dried amorphous SiO2 surface with strained, exposed Si and a free OH density of 1.4 nm⁻², F atom (bonded to Si of the surface) of reacted BF3 (split into BF2 (on O) and F (on Si)), adsorption density 0.69 nm⁻²
functional: r2SCAN+rVV10
remark: one small patch, and a learned potential made the glass; the surface is metastable, as it has a lower form; other products may be lower
bond length between adsorbate F and surface Si: 1.58 angstrom
z − z(top heavy atom of the adsorbate-free surface): -0.1 angstrom

B-Gd co-doped wurtzite AlN with 16.7% B and 16.7% Gd on the cation sites, fully relaxed Al32B8Gd8N48 supercell, one special quasi-random structure
functional: r2SCAN
remark: the same calculation in HSE06 missed its lab check; 4f levels left out
calculated E_g (counting any defect levels): 2.62 eV

sinoite (disilicon dinitride oxide), complex formed by a Si vacancy and a substitutional F impurity at the O site, charge -3, atom: N with 2 Si at 1.61 Å, 1.9 Å from the defect
functional: r2SCAN ΔSCF
remark: such values missed their lab check
N 1s core-level shift relative to the perfect crystal: -4.71 eV
initial-state contribution to the N 1s core-level shift relative to the perfect crystal: -4.51 eV
final-state contribution to the N 1s core-level shift relative to the perfect crystal: -0.20 eV

symmetric Σ59 [1-10] (553) tilt grain boundary of fcc-Ag
functional: r2SCAN
remark: this method missed its lab check
E_GB: 0.474 J/m²
grain-boundary free volume per unit area: 0.32 angstrom

C substituting for Si at the (101) twin boundary in C54 TiSi2, coverage of 2.49 solute atoms per nm², with c the longest axis and a the shortest
functional: LAK + Landauer transport
remark: the same calculation in r2SCAN missed its lab check on pure metals' clean boundaries; may not be converged
added area-specific resistance vs. the undoped boundary: 0.3 fΩ m²
specific resistance: 1.27 fΩ m²
⟨R⟩, average electron reflection probability: 45.0 %
area-normalised Landauer conductance, G/A: 0.3559 ×10¹⁵ S/m²

gas-phase reaction Hf(NHiPr)(NMe2)3 → HfH(NMe2)3 + HN=CMe2
functional: transition-state theory on ωB97M(2)//PBE0-D3(BJ)
remark: not checked against measurements; the saddle lies below the separated products
log10(k∞/s⁻¹) at 200 °C: -3.9
log10(k∞/s⁻¹) at 300 °C: -1.0
log10(k∞/s⁻¹) at 400 °C: 1.1

Gd-doped 180° (100) domain wall (Gd on the Zr site) in the polar orthorhombic Pca2_1 phase of ZrO2, with the tetragonal pattern reversed and the polar layers in register, charge -1, defect at (0, 0, 0) of the non-polar parent's cell, one defect per 51 Å² of wall, wall moving with oxygen crossing the cation plane
functional: r2SCAN+rVV10
remark: not checked against measurements
barrier to domain-wall motion in the defect-free reference, same wall area: 0.077 eV

clean NiSi(010) surface (indexed in Pnma with b as the shortest axis), F atom (bonded to W; F-W 1.83 Å; one of 2 alike) of intact adsorbed WF6, adsorption density 0.89 nm⁻²
functional: r2SCAN+rVV10
remark: the thin slab distorts; the surface is metastable, as it has a lower form; partly dissociated, with a bond stretched by over 18%; at best metastable, as a reacted form is lower
z − z(top heavy atom of the adsorbate-free surface): 2.9 angstrom

HfF4(100) with an extra HfF4 formula unit, reaction Hf* + F* + HCl(g) → HfCl* + HF(g) at the added Hf atom (originally bonded to 6 F), surface unit cell of 1.52 nm²
functional: ωB97M-V//r2SCAN+rVV10
remark: not checked against measurements
reaction energy of ligand uptake: 0.24 eV

InGaZnO4 (amorphous, quench rate = 270 K/ps), Ga atom (bonded to 4 O; 3.73 Å from the defect) at an O vacancy holding two H (charge +2; as one H on metal and a hydroxyl; the missing O was bonded to 2 In and 2 Ga; nearest metals Ga at 1.8 Å, In at 2.0 Å, Ga at 2.4 Å, In at 2.6 Å and In at 3.7 Å)
functional: r2SCAN
remark: such values missed their lab check; a learned potential made the glass
⁷¹Ga NMR quadrupolar coupling parameter C_Q: 17.6 MHz
electric field gradient asymmetry parameter: 0.19

dissociation of adsorbed CH3CNHCH3 into adsorbed CH3CNHCH2 and H on Ir(111)
functional: harmonic transition-state theory on optB88-vdW//rev-vdW-DF2
remark: the same calculation in rev-vdW-DF2 missed its lab check on barriers
log10 k_f(200 °C) in s⁻¹: 4.6
log10 k_f(300 °C) in s⁻¹: 6.3
log10 k_f(400 °C) in s⁻¹: 7.4
log₁₀(k_−1/s⁻¹), reverse step, per site with θ = 1 for each reacting adsorbate, T = 300 °C: 3.4

ligand-exchange intermediate for WOCl4(g) + BH3(g) → WH(O)Cl3(g) + BH2Cl(g), singlet, both breaking and forming bonds present
functional: ωB97X-D3(BJ)
S − S(separated reactants) at 298 K and 1 bar: -147.7 J/(mol K)
tungsten–boron interatomic distance for the additional bond joining the reactants: 2.70 angstrom
W-B Mayer bond order (extra bond between the reactants): 0.20
Hirshfeld charge of the first reactant fragment: 0.16 e